| crystal | symmetry | functional | result |
|---|---|---|---|
| Sr2ZnP2 | P-6m2 | DFT-PBE | formation energy per atom -0.82 eV per atom |
| AgSbI4 | Cmcm | DFT-HSE06 | calculated minimum vertical gap between the valence and conduction bands 1.81 eV |